Simulation summary

When Al incorporated on the Ga sublattice (site 2 of 2) in ordered In0.25Ga0.75As0.5Sb0.5 [C2] (site fraction 1/12) is calculated with PBEsol+D3 (remark: doubtful: it includes the strain energy of another functional's geometry), the substitution energy E_sub is -0.12 eV.
When Hg incorporated on the Ag sublattice in Rb2AgFeF6 [Fm-3m] (site fraction 1/4) is calculated with r2SCAN (remark: not the ground state; doubtful), the substitution energy E_sub is 1.00 eV.